Formula, Symmetry, System, Theory, Remark, Result, experiment
orthorhombic Zr₂Ru₃PdSi₃, "Amm2, orthorhombic", -, r²SCAN, -, ΔHf -0.8 eV per atom, -
PbZnS2, Pmn21, at 2 GPa, rVV10, -, mean atomic volume 24 Å³ per atom, -
tetragonal MgLaIrGe₂, "I4̄m2, tetragonal", -, PET-MAD-S 1.6 (machine-learned potential), -, VRH shear modulus G 40.59 GPa; aggregate Young's modulus Y (VRH) 106.3 GPa; elastic stiffness coefficient c11 135.3 GPa; elastic stiffness coefficient c12 66.56 GPa; elastic stiffness coefficient c13 76.16 GPa; elastic stiffness coefficient c33 127.0 GPa, -
Li3AlGa2O6, P-31m, -, HISS, -, mean atomic volume 9 Å³ per atom, -
Zn4SSe2Te, Amm2, -, r²SCAN, -, "lowest zone-center optical phonon frequency (negative if imaginary) 48.65 1/cm; Tr(κL)/3 at 300 K 10.76 W/(m K); isotopically pure lattice thermal conductivity κ_pure at 300 K, averaged over x, y and z 11.18 W/(m K)", -
rhombohedral Pb₃CdSe₂Te₂, "R3̄m, rhombohedral", -, r²SCAN, -, ΔHf -0.6 eV per atom, -
AgCu, P4/mmm, -, PET-OMAD-S (machine-learned potential), -, mean atomic volume 14 Å³ per atom, -
Al4Se3Po2, C2/m, -, HSE, -, computed band gap 0.0 eV, -
monoclinic AgHgPSe₄, "Pc, monoclinic", -, r²SCAN, -, unit-cell parameter a 6.578 angstrom; b-axis lattice constant 6.749 angstrom; c-axis lattice parameter 10.28 angstrom; D_calc 6.102 g/cc; mean nearest-neighbor separation 2.352 angstrom; angle β between the conventional lattice vectors a and c 128.6 °, -
tetragonal Ti₄CuAg, "P4/mmm, tetragonal", -, BEEF-vdW, -, ΔHf -0.1 eV per atom, -
trigonal Ta₂WNb₂C₅, "P3m1, trigonal", -, HSE, doubtful: it includes the strain energy of another functional's geometry, ΔHf -0.2 eV per atom, -
Cd5Se2Te3, R3m, -, DFT-LDA, -, computed band gap 0.2 eV, CdSe0.4Te0.6 (alloy): band gap = 1.32 eV (minimum of gap versus composition)
Ga2AlBP4, R3m, -, GGA-PBEsol, doubtful, static relative permittivity 12, -
tetragonal CdZn₂S₃, "I4̄m2, tetragonal", -, DFT-LDA, -, electron effective mass 0.14 m_0, -
monoclinic HfVS₂Se₂, "C2/m, monoclinic", -, r²SCAN+rVV10, -, ⟨d⟩ from the V site to its 6 NNs 2.493 angstrom, -
In5GaN2Bi4, C2, -, GGA-PBEsol, -, mean atomic volume 27 Å³ per atom, -